DFT results

We ran r²SCAN on HSE06 geometries on Fe on Ga's site next to Li on Ga's site in wurtzite GaN (P63mc) (charge -1, spin 3, about Cs symmetry, nucleus: Ga with 4 N at 1.94 to 1.95 Å, 3.21 Å from the atom with the most spin, mean of 2 alike) (remark: a state with opposed spins is lower; not HSE06's ground state) and found that its ⁶⁹Ga quadrupole coupling constant is -2.22 MHz and its ∫(ρ↑ − ρ↓) dV over the atom's Voronoi cell is 0.010 electrons.